SevenNet-l3i5+D3(BJ) (machine-learned potential) gives cubic Ga4PN3 (P-43m, No. 215) (under 15 GPa) a lowest optical phonon at the zone centre (negative if imaginary) of 131.0 cm⁻¹.
MACE-MPA-0+D3(BJ) (machine-learned potential) predicts that trigonal MgGeN2 (P3m1, No. 156) has a lowest optical phonon at the zone centre (negative if imaginary) of 146.2 cm⁻¹.
PET-OMat-S (machine-learned potential) predicts that La2MnTiO6 (Fm-3m) has a lowest optical phonon at the zone centre (negative if imaginary) of -236.6 cm⁻¹.
r²SCAN predicts that tetragonal In4P2AsSb (P-4m2, No. 115) has a lowest optical phonon at the zone centre (negative if imaginary) of 42.34 cm⁻¹.
PBE gives rock-salt NaF (Fm-3m) (+1% uniaxial strain along [110]) a lowest optical phonon at the zone centre (negative if imaginary) of 218.0 cm⁻¹.
PBE gives In2GaAlO6 (P-6m2) (-3% biaxial strain in the (0001) plane) a lowest optical phonon at the zone centre (negative if imaginary) of 83.52 cm⁻¹, a mean electronic relative permittivity of 4.165, a long-wavelength refractive index (mean over directions) of 2.041 and a birefringence (extraordinary less ordinary index) of -0.010.
EAM (force field) gives cubic Fe5Mo3 (Im-3m, No. 229) a lowest optical phonon at the zone centre (negative if imaginary) of 123.2 cm⁻¹.
LDA predicts that SiGe (R-3m) has a lowest optical phonon at the zone centre (negative if imaginary) of 87.55 cm⁻¹.
MACE-MPA-0 (machine-learned potential) gives CoNi4Si10 (R-3m) a lowest optical phonon at the zone centre (negative if imaginary) of 58.30 cm⁻¹.
PET-OMat-S (machine-learned potential) gives tetragonal Zr2GeSiS2 (P-4m2, No. 115) (-1.6% isotropic strain within the (001) plane) a lowest optical phonon at the zone centre (negative if imaginary) of 128.9 cm⁻¹.
LDA predicts that GeSi3O8 (C2) (at 16 GPa) has a lowest optical phonon at the zone centre (negative if imaginary) of 85.55 cm⁻¹.
r²SCAN gives orthorhombic BaSrTi2O6 (Amm2, No. 38) (biaxially strained by +2.4% in the (001) plane, cell otherwise fixed) a lowest optical phonon at the zone centre (negative if imaginary) of -202.8 cm⁻¹.